Simulation summary

When ordered SrZr0.25Ti0.75O3 (space group Pmmm) is calculated with HSE, the net magnetization is 0.0 Bohr magnetons per atom. We ran r²SCAN on Sc3As2S (space group P-3m1) and found that its net magnetization is 0.0 Bohr magnetons per atom. We ran r²SCAN on Pb16CrZr15O48 (space group P1) (remark: the magnetic order is undecided) and found that its net magnetization is 0.0 Bohr magnetons per atom. When Zn12Ge5O21(SO3) (space group P1) is calculated with r2SCANh, the net magnetization is 0.0 Bohr magnetons per atom. When Sb6O8Te (space group R-3) is calculated with HSE, the net magnetization is 0.0 Bohr magnetons per atom. We ran r2SCAN+rVV10 on C14 Ru2Sc and found that its net magnetization is 0.0 Bohr magnetons per atom. We ran r²SCAN on CrAg2O2 (space group P-3m1) and found that its net magnetization is 0.6 Bohr magnetons per atom. When InNi31 (space group I4/mmm) is calculated with r²SCAN, the net magnetization is 0.7 Bohr magnetons per atom. We ran HSE on Ca3Fe3SbSi2O14 (space group P321) (remark: the magnetic order is undecided) and found that its net magnetization is 0.2 Bohr magnetons per atom. When CoMnAs (space group Pnma) is calculated with r²SCAN, the net magnetization is 1.0 Bohr magnetons per atom. We ran r2SCAN+U on SrMgCoP2O8 (space group P-1) and found that its net magnetization is 0.0 Bohr magnetons per atom. We ran r²SCAN on Ga2Ti6N (space group P-3m1) and found that its net magnetization is 0.0 Bohr magnetons per atom. We ran r²SCAN on TaScB3 (space group Cmcm) and found that its net magnetization is 0.0 Bohr magnetons per atom. We ran r²SCAN on fluorite-type NbH2 and found that its net magnetization is 0.0 Bohr magnetons per atom. We ran r²SCAN on ordered In0.875Al0.125Sb (space group F-43m) and found that its net magnetization is 0.0 Bohr magnetons per atom. When Mg5Pd3 (space group I4/mcm) is calculated with r2SCAN+rVV10, the net magnetization is 0.0 Bohr magnetons per atom. We ran r²SCAN on CsSbTeO6 (space group Imma) and found that its net magnetization is 0.0 Bohr magnetons per atom. When Au3LaSr2 (space group Cmmm) is calculated with r²SCAN, the net magnetization is 0.0 Bohr magnetons per atom. We ran HSE06+D3 on TaTe7S16 (space group R-3m) and found that its net magnetization is 0.0 Bohr magnetons per atom. When Cu2Al2Te3S (space group C2) is calculated with r2SCAN+rVV10, the net magnetization is 0.0 Bohr magnetons per atom. When Ga3O3(PO4) (space group R3m) is calculated with HSE, the net magnetization is 0.0 Bohr magnetons per atom. We ran r²SCAN on Ga2Pd2Sr (space group P4/nmm) and found that its net magnetization is 0.0 Bohr magnetons per atom. When MgAlBO4 (space group Pnma) is calculated with r2SCAN+rVV10, the net magnetization is 0.0 Bohr magnetons per atom. When Sc2K2B2TeO10 (space group P2_1/c) is calculated with r²SCAN, the net magnetization is 0.0 Bohr magnetons per atom. When TlTc2Zr3 (space group P4/mmm) is calculated with r²SCAN, the net magnetization is 0.0 Bohr magnetons per atom. We ran r²SCAN on GeF2 (space group P212121) and found that its net magnetization is 0.0 Bohr magnetons per atom. When ZnIO4H (space group Cc) is calculated with r2SCAN+rVV10, the net magnetization is 0.0 Bohr magnetons per atom. When Ti3Sn2O10 (space group Cmm2) is calculated with r²SCAN, the net magnetization is 0.0 Bohr magnetons per atom. When HfMgN2 (space group I4_1/amd) is calculated with r2SCANh, the net magnetization is 0.0 Bohr magnetons per atom. When GaZn26S27 (space group F-43m) is calculated with GGA-PBEsol, the net magnetization is 0.0 Bohr magnetons per atom. We ran r2SCAN+rVV10 on TaInSe2 (space group P-6m2) and found that its net magnetization is 0.0 Bohr magnetons per atom. We ran r2SCAN+rVV10 on GdFeO3-type PaNaO3 and found that its net magnetization is 0.0 Bohr magnetons per atom.